| Compound | Space group | Functional | r2SCAN electronic dielectric constant |
|---|---|---|---|
| CaHfO₃ | R3c | r²SCAN | 3.99 |